Calculated properties

Within r2SCAN, a ScCo2Al(111) slab (#225) is found to have an E_surf of 2.12 J/m².
Within r2SCANh, BiCu24As7S32 (P-42m) is found to have a mean atomic volume of 18.3 A^3/atom.